First-principles data

HSE06//r2SCAN+rVV10 run on initially bare anatase TiO2(001), after adsorbing 5.5 HBr per nm², reaction HBr(g) → HBr(surface, split or whole), 1.28 nm² cell (remark: not checked against measurements; a rebuilt layer, which a real surface needn't reach; the starting surface has a lower form) finished: mean ΔE_rxn from zero up to this coverage = -1.25 eV, interval-averaged reaction energy (coverage from 3.1/nm² to the current coverage) = -0.55 eV